Simulation summary

## C2 La1 Rh1 (No. 38)
r2SCAN results
total magnetic moment per atom: 0.00 μB per atom

## I4 O12 Zr1 (No. 85)
r2SCAN+rVV10 results
total magnetic moment per atom: 0.00 μB per atom

## H1 O6 Rb1 Ru2 (No. 44)
r2SCAN+rVV10 results
total magnetic moment per atom: 0.00 μB per atom

## CsU2O6 (Imma)
r2SCAN+U results
total magnetic moment per atom: 0.00 μB per atom

## Ir7 Si1 (No. 225)
r2SCAN results
total magnetic moment per atom: 0.00 μB per atom

## B2 Cd1 Mg1 O5 (No. 7)
r2SCANh results
total magnetic moment per atom: 0.00 μB per atom

## Be1 Ge1 Ti1 (No. 129)
r2SCAN results
total magnetic moment per atom: 0.00 μB per atom

## Mn1 Pt8 Ru1 (No. 83)
r2SCAN results
total magnetic moment per atom: 0.00 μB per atom